Computed values

When VNbO4 (space group Cmmm) is calculated with PBE+rVV10L, the DOS near E_F (about ±0.2 eV) is 0.545 states/eV per atom, the spin polarization near E_F is 82.52 % and the maximum atom-resolved spin moment is 1.477 μB. When InSn₂N (space group P6₃/mmc, #194) is calculated with WC (remark: doubtful: the k-mesh, or the interpolation on it, may be too coarse), the DOS near E_F (about ±0.2 eV) is 0.356 states/eV per atom. When Ba₂AlTaSe₆ (space group P4/mmm, #123) (pressure: 1 GPa) is calculated with PBE, the DOS near E_F (about ±0.2 eV) is 0.217 states/eV per atom. We ran PBE on TiMoN₂ (space group P6₃/mmc, #194) (-3% biaxial strain parallel to (0001)) and found that its DOS near E_F (about ±0.2 eV) is 0.567 states/eV per atom, its strain energy is 39.08 meV/atom and its mean in-plane normal stress in the tension-positive convention is -22.30 GPa. When WTiO₄ (space group Cmmm, #65) is calculated with LDA, the DOS near E_F (about ±0.2 eV) is 0.617 states/eV per atom. When TiNbSi₂ (space group Immm, #71) (uniaxially strained by -3.6% along [010], zero transverse strain) is calculated with r2SCAN, the DOS near E_F (about ±0.2 eV) is 0.480 states/eV per atom and the mean Fermi velocity ⟨v_F⟩ is 5.665 10⁵ m/s. We ran PBE on TaTiRu2 (space group P4/mmm) (-3% biaxial strain in the (100) plane) and found that its DOS near E_F (about ±0.2 eV) is 0.768 states/eV per atom. When tetragonal rutile vanadium dioxide (-2% axial strain in the [100] direction) is calculated with LDA, the DOS near E_F (about ±0.2 eV) is 0.661 states/eV per atom, the spin polarization near E_F is 45.97 % and the maximum atom-resolved spin moment is 0.852 μB. We ran PBE on Si₂CGe (space group Pmn2₁, #31) (-1.5% biaxial strain parallel to (001)) and found that its DOS near E_F (about ±0.2 eV) is 0.126 states/eV per atom and its mean in-plane normal stress in the tension-positive convention is -3.156 GPa. When CdIn₂GeO₆ (space group P-6m2, #187) is calculated with r2SCAN+D3(BJ), the DOS near E_F (about ±0.2 eV) is 0.072 states/eV per atom. When IrTe2 (space group C2/m) (+2% biaxial strain in the (001) plane, other dimensions held) is calculated with TPSS, the DOS near E_F (about ±0.2 eV) is 0.227 states/eV per atom. In experiments on Au (Fm-3m), the shear modulus is 27 GPa (fcc), the Young's modulus is 82.7 GPa (wrought), the C11 is 186 GPa (fcc) and the C12 is 164.5 GPa (single crystal). When Au (space group Fm-3m) is calculated with PBEsol, the DOS near E_F (about ±0.2 eV) is 0.275 states/eV per atom, the mean Fermi velocity ⟨v_F⟩ is 13.85 10⁵ m/s, the G_VRH is 21.92 GPa, the VRH Young's modulus is 62.80 GPa, the c11 is 165.7 GPa and the c12 is 149.9 GPa.